{"compound": "rhombohedral Mg₂O₆PbZr", "space_group": "No. 146", "system": "biaxially strained by +2% in the (0001) plane", "method": "r2SCAN", "volume [Å³/atom]": 12.0}
{"compound": "tetragonal AlAsHf₂Ni₂", "space_group": "No. 122", "system": "under uniaxial strain of +2% in the [001] direction, other dimensions fixed", "method": "PBEsol", "remark": "doubtful", "mean electron effective mass [m_e]": 0.49}